Calculated properties

Q: What does WC give for a Ni_Ir center (next to 12 Ir) in IrRu (#187) (25% Ni) (remark: doubtful: the average over energy may be far from the value at the Fermi level itself, and can even change the other way)?
A: The average DOS within approximately ±0.4 eV of the Fermi level is 0.998 states/eV per atom.